CaRh₆In₅ in Cmmm, orthorhombic was studied in r2SCAN, where its resistivity times mean free path along worst axis equals 28.5 ×10⁻¹⁶ Ω m².
YCu₅Au₇ in Imm2, orthorhombic was studied in r2SCAN, where its resistivity times mean free path along worst axis equals 17.7 ×10⁻¹⁶ Ω m².